Calculated properties

compound	symmetry	theory	theoretical band gap Eg [eV]
orthorhombic Ru3NiAl6	Amm2, orthorhombic	r2SCAN	0.00